Calculated properties

Within r2SCAN, Na2ZnTiO4 (#7) is found to have a ρ of 3.38 g cm⁻³, a formation energy ΔE_cp relative to the most competing phases of 15 meV atom⁻¹ and a cohesive energy per atom of 4.85 eV per atom.
Ca4Ni11FeO16 (P1) was studied in r2SCAN+U, where its heat of formation equals -1.72 eV per atom.